At the SOGGA level, Al-site Si (Si_{Al}) in Sc4AlN3 in No. 194 (25% Si) shows an average DOS within approximately ±0.4 eV of the Fermi level of 0.251 states/eV per atom.
At the HSE level, a (101) slab of ordered Ba2.5Ca0.5Mg2 in No. 123 (8.4 Å film) shows a calculated E_gap of 0.00 eV.
According to HSE, a neutral N interstitial defect (N_{i}) in TaWCr2 in No. 123 (32-atom cell, from the pure elements) (remark: doubtful: it includes the strain energy of another functional's geometry) has an energy of formation of -1.28 eV.
According to OFR2, Zr2VAl3 in No. 166 has an average DOS within approximately ±0.4 eV of the Fermi level of 0.870 states/eV per atom.
According to GGA-PBEsol, Mn2TiS4 in No. 8 has a lowest optical phonon frequency at Γ (imaginary shown as negative) of 168.6 cm^-1.
At the GGA-PBEsol level, Zn-site Al (Al_{Zn}) (next to 4 Se) in ordered ZnS0.25Se0.75 in No. 115 (1 in 16) shows an energy of substitution of 1.04 eV.
According to HSE, a neutral Se-on-Mn antisite in LiZrMn2Se6 in P-3m1 (30-atom cell) has an average DOS within approximately ±0.4 eV of the Fermi level of 0.254 states/eV per atom, an electron spin polarization in an energy window around EF of 96.67 %, a net spin magnetic moment per cell of 18 μ_B and a maximum local spin moment of 4.161 μ_B.
According to GGA-PBEsol, the (110) surface of Fe2Co in I4/mmm (7.9 Å film) has an E_vac − EF of 4.92 eV.
At the r²SCAN level, a neutral Nb vacancy (V_{Nb}) in ordered Ta1.5Nb1.5Pt in No. 155 (32-atom cell) shows an average DOS within approximately ±0.4 eV of the Fermi level of 0.851 states/eV per atom.
According to r²SCAN, neutral Ni on the Fe site (Ni_{Fe}) in Fe3PtNi4 in No. 166 (32-atom cell) has an average DOS within approximately ±0.4 eV of the Fermi level of 0.787 states/eV per atom, an electron spin polarization in an energy window around EF of -66.65 %, a net spin magnetic moment per cell of 46.93 μ_B and a maximum local spin moment of 3.108 μ_B.
According to r²SCAN, Cd2HgSe3 in No. 44 has a calculated maximum bandgap in the neighbourhood of the Fermi energy of 0.436 eV and a calculated energy gap between occupied and unoccupied states of 0.436 eV.
At the GGA-PBEsol level, Ca5Mg3C16 in Fmmm (remark: doubtful: the cell and its end members may not have kept one structure) shows a mixing energy relative to MgC2 and CaC2 in the P42/mnm structure of 13.34 meV/atom.
At the HSE level, a (100) slab of Ca2Mg5Y in No. 139 (10.7 Å film) (remark: doubtful: it includes the strain energy of another functional's geometry) shows a surface energy σ of 0.70 J/m2.
At the PET-OMat-S (machine-learned potential) level, Cu4As in No. 87 shows a V/N of 12.9 A^3/atom.
At the HSE level, a (100) slab of MnNi2Cu in No. 139 (7.2 Å film) shows an E_vac − EF of 4.19 eV.
According to TM, Mo-site Mn (Mn_{Mo}) in ZnMoO4 (zinc molybdenum oxide) in No. 13 (1 in 4) (remark: doubtful: it includes the strain energy of another functional's geometry) has an energy of substitution of 4.30 eV.
According to PBEsol+DMFT, In-site Nb (Nb_{In}) in InGaZnO4 (indium gallium zinc oxide) in No. 160 (1 in 4) has a largest long-lived d-shell local moment in the paramagnetic state of 1.734 μ_B and a largest instantaneous d-shell magnetic moment of 2.031 μ_B.
According to GGA-PBEsol, RuCuGa2 in No. 123 has an elastic constant C13 of 129.7 GPa, an elastic constant C33 of 257.7 GPa, an elastic constant C44 of 81.47 GPa, a Poisson's ratio (Voigt–Reuss–Hill average) of 0.334, a vL (polycrystal) of 5.164 km s⁻¹ and a transverse wave speed cT in a polycrystalline solid of 2.578 km s⁻¹.
According to PBEsol+DMFT, NbMo2Se6 in No. 8 has a calculated E_gap of 0.00 eV.
According to BEEF-vdW, the (100) surface of Sc4SiSe3 in I4/mmm (13.5 Å film) (remark: doubtful: it includes the strain energy of another functional's geometry) has a surface energy σ of 0.60 J/m2.
According to HLE17, Y4Ag in No. 87 has an average DOS within approximately ±0.4 eV of the Fermi level of 1.428 states/eV per atom.
At the GGA-PBEsol level, a (101) film of RhAu4 (about 10 Å thick ({531} on the underlying cubic axes)) shows a cell parameter a of 4.922 Å, a lattice parameter b of 4.922 Å, a mean nearest-neighbor separation of 2.757 Å and a thickness t measured between outermost atomic centres of 9.256 Å.
According to GGA-PBEsol, a neutral Sb self-interstitial (Sb_{i}) in KCdSbCl6 in No. 149 (27-atom cell) has a net spin magnetic moment per cell of 1 μ_B and a maximum local spin moment of 0.234 μ_B.
At the GGA-PBEsol level, In-site Zn (Zn_{In}) (site 2 of 2) in In3BiTe4 in No. 59 (1 in 12) shows an energy of substitution of 0.34 eV.
At the rev-vdW-DF2 level, a sheet of HfZrS4 in C2/c (1 layer) shows an electron affinity (EA) of 5.39 eV.
According to LDA, a (100) slab of Sr2Au2Al in No. 43 (10.8 Å film) has an E_vac − EF of 2.45 eV.
According to r²SCAN, a (101) slab of VIr3In2 in No. 123 (8.4 Å film) has an average DOS within approximately ±0.2 eV of the Fermi level of 0.692 states/eV per atom.
According to r²SCAN+rVV10, neutral Al on the P site (Al_{P}) (site 2 of 4) in Ga2AlNP2 in No. 8 (36-atom cell, from the pure elements) has an energy of formation of 2.14 eV.
At the r²SCAN+rVV10 level, a neutral C interstitial defect (C_{i}) in FeIr2 in No. 15 (48-atom cell, Fe-rich) (remark: doubtful: it includes the strain energy of another functional's geometry) shows an energy of formation of 1.85 eV.
According to HSE, N-site O (O_{N}) (next to 5 Ti and 1 V) in Ti5VC3N3 in No. 6 (1 in 6) has an average DOS within approximately ±0.4 eV of the Fermi level of 0.274 states/eV per atom.
According to rev-vdW-DF2, In substituting for Al (site 1 of 2) in W3Mo3Al2 in Pmm2 (1 in 8) (remark: doubtful: it includes the strain energy of another functional's geometry) has an energy of substitution of 1.87 eV.
According to HSE12, Ca substituting for Mg in MgAuCuO4 in Imma (1 in 4) has a calculated energy gap between occupied and unoccupied states of 2.036 eV.